Task: estimate the rVV10 result for C10H20MgO12 (P-1, #2) (at 1.5 GPa) (remark: doubtful).
Answer: hole effective mass mh* harmonically averaged over directions 3.800 m_0

Q: What does GGA-PBEsol give for HgZn2Cd2STe4 (P1)?
A: The hole effective mass mh* harmonically averaged over directions is 0.138 m_0.

Task: estimate the mTASK result for C3H7NO2 (P-1, #2) (remark: doubtful).
Answer: hole effective mass mh* harmonically averaged over directions 7.551 m_0

Q: What does r²SCAN give for CsMg3ZnPAs2 (Pmm2, #25)?
A: The hole effective mass mh* harmonically averaged over directions is 0.469 m_0 and the 50th-percentile optical transition energy is 4.414 eV.

Task: estimate the TASK result for GeSb4S7 (P-3m1, #164).
Answer: hole effective mass mh* harmonically averaged over directions 0.409 m_0

Task: estimate the GGA-PBEsol result for Sr2TeSeV4O16 (C2/m, #12) (at 6 GPa).
Answer: hole effective mass mh* harmonically averaged over directions 1.790 m_0

Task: estimate the GGA-PBEsol result for LiSn2Cl5 (P1, #1) ((001) in-plane biaxial strain of +3%).
Answer: hole effective mass mh* harmonically averaged over directions 1.085 m_0, strain energy Es 1.333 meV atom⁻¹ and average in-plane stress (tensile positive) 0.367 GPa

Q: What does SCAN+rVV10 give for Rb3NbO4 (I-42m, #121)?
A: The hole effective mass mh* harmonically averaged over directions is 4.008 m_0.

Q: What does r²SCAN give for β-zinc pyrovanadate (remark: doubtful)?
A: The hole effective mass mh* harmonically averaged over directions is 2.388 m_0.

Q: What does LDA give for CdZnS2 (P3m1, #156) ((0001) in-plane biaxial strain of -1%)?
A: The hole effective mass mh* harmonically averaged over directions is 0.440 m_0, the strain energy Es is 1.583 meV atom⁻¹ and the average in-plane stress (tensile positive) is -1.194 GPa.

Q: What does rVV10 give for C6H8O4 (P-1, #2)?
A: The hole effective mass mh* harmonically averaged over directions is 3.816 m_0.

Task: estimate the GGA-PBEsol result for CsRbO2 (C2, #5) (C2-ordered, unlike-pair fraction 62%).
Answer: hole effective mass mh* harmonically averaged over directions 4.658 m_0 and energy relative to the ordered C2/c structure 1.511 meV atom⁻¹